DFT results

sodium trihydrogen selenite in P2_1/c by RPBE (remark: it relaxed far from the starting structure) => theoretical bandgap energy 4.44 eV [experiment: optical gap 4.9 eV (single crystal, 298 K, approximate value, optical absorption edge)]